Simulation summary

Within transition-state theory on rev-vdW-DF2//r²SCAN+rVV10 (no better than guessing on published processes), the initial uptake of tricarbonyl(2,3-dimethylbutadiene)ruthenium with no inhibitor on bare Ru(0001) versus amorphous HfO2 with 6.7 F per nm² (precursor at 10 Pa) (remark: this method missed its lab check on sticking probabilities; first steps on ideal surfaces, not a film's selectivity; one patch of a glass that a learned potential made; the slab has a lower form; this approach missed its lab check on selectivity; uptake on Ru(0001) may be too high) is found to have a log10 of the uptake rate on Ru(0001) over that on fluorinated HfO2 (150 °C) of 11.8, a log10 of the uptake rate on Ru(0001) over that on fluorinated HfO2 (250 °C) of 10.6 and a log10 of the uptake rate on Ru(0001) over that on fluorinated HfO2 (350 °C) of 9.8.